Simulation summary

At the r2SCAN level, BaSbAsO6 [P312] shows an electron mass m* in the basal (ab) plane of 0.41 m_e and an effective electron mass in the c direction of 0.61 m_e.

According to r2SCAN+rVV10, AmIF [No. 129] has an electron mass m* in the basal (ab) plane of 0.88 m_e and an effective electron mass in the c direction of 0.59 m_e.

At the r2SCAN level, the cesium cadmium palladium fluoride CsCdPdF5 [No. 74] shows an effective electron mass in the c direction of 1.4 m_e, an electron m* (∥ b) of 2.1 m_e and an electron effective mass along the a axis of 28 m_e.

At the r2SCAN level, Rb3La(PO4)2 [P-3m1] shows an effective electron mass in the c direction of 41 m_e.

According to r2SCAN+rVV10, the cesium potassium selenide Cs3KSe2 [No. 115] has an electron mass m* in the basal (ab) plane of 0.35 m_e and an effective electron mass in the c direction of 0.36 m_e.

At the r2SCAN+rVV10 level, CuClF4 [No. 13] shows an electron mass 14° off the c-axis of 21 m_e and an electron m* (∥ b) of 33 m_e.

According to r2SCAN+rVV10, GaSiPS [No. 156] has an electron mass m* in the basal (ab) plane of 0.42 m_e and an effective electron mass in the c direction of 0.68 m_e.

At the r2SCAN+U+rVV10 level, GaV2Cl6 [C2/m] shows an electron m* (∥ b) of 1.7 m_e and an electron effective mass along the a axis of 39 m_e.

According to r2SCAN+rVV10, CH3NdO7S [No. 76] has an electron mass m* in the basal (ab) plane of 35 m_e and an effective electron mass in the c direction of 2.5 m_e.

At the r2SCAN+rVV10 level, ZnInGaTe3S [No. 1] shows an electron effective mass at 11° from [11−1] of 0.18 m_e, an electron effective mass at 18° from [101] of 0.22 m_e and an electron effective mass at 24° from [011] of 0.36 m_e.

According to r2SCAN, Er2CF2 [No. 164] has an electron mass m* in the basal (ab) plane of 0.45 m_e and an effective electron mass in the c direction of 0.86 m_e.

According to r2SCAN, the radium zirconium vanadium oxide RaZrV2O8 [No. 164] has an electron mass m* in the basal (ab) plane of 1.0 m_e and an effective electron mass in the c direction of 3.5 m_e.

According to r2SCAN+U, K2MnSn3O8 [R3m] has an electron mass m* in the basal (ab) plane of 0.35 m_e and an effective electron mass in the c direction of 0.61 m_e.

According to r2SCAN+rVV10, Ag2TcCl4F2 [No. 12] has an electron effective mass at 14° from [101] of 4.1 m_e and an electron m* (∥ b) of 10 m_e.

According to r2SCAN+rVV10, C12H10O2S2 [P21/c] has an effective electron mass at 3° to the a direction of 2.0 m_e, an electron m* (∥ b) of 4.6 m_e and an electron effective mass along a direction 3° from the reciprocal axis c* of 7.9 m_e.

According to r2SCAN+rVV10, the cesium lanthanum copper chloride CsLaCuCl5 [No. 15] has an effective electron mass in the c direction of 38 m_e.

According to r2SCAN+rVV10, InOF [Pmmn] has an electron m* (∥ b) of 0.28 m_e, an electron effective mass along the a axis of 0.29 m_e and an effective electron mass in the c direction of 0.33 m_e.

At the r2SCAN level, the lanthanum gold sulfide La2AuS4 [No. 14] shows an effective electron mass at 9° to the a direction of 0.61 m_e, an electron m* (∥ b) of 1.2 m_e and an electron effective mass along a direction 9° from the reciprocal axis c* of 3.6 m_e.

At the r2SCAN+rVV10 level, the thallium cadmium indium chloride TlCd2InCl8 [No. 12] shows an electron m* (∥ b) of 0.47 m_e, an electron effective mass at 11° from [101] of 0.71 m_e and an electron effective mass at 6° from [10−1] of 1.4 m_e.

According to r2SCAN+U, the magnesium nickel vanadium oxide Mg30NiVO32 [No. 123] has an effective electron mass in the c direction of 3.9 m_e.

At the r2SCAN+rVV10 level, C8H14Cl2Cu2N4S2 [No. 14] shows an electron effective mass along a direction 10° from the reciprocal axis c* of 6.4 m_e and an electron m* (∥ b) of 47 m_e.

At the r2SCAN level, Ba2GaO3F [P4/nmm] shows an electron mass m* in the basal (ab) plane of 0.31 m_e and an effective electron mass in the c direction of 4.4 m_e.

At the r2SCAN+rVV10 level, Na2PuGeTe4 [No. 10] shows an electron effective mass along a direction 4° from the reciprocal axis c* of 6.2 m_e, an effective electron mass at 4° to the a direction of 8.8 m_e and an electron m* (∥ b) of 9.1 m_e.

According to r2SCAN, NaSr3BiO6 [R-3c] has an electron mass m* in the basal (ab) plane of 0.50 m_e and an effective electron mass in the c direction of 0.54 m_e.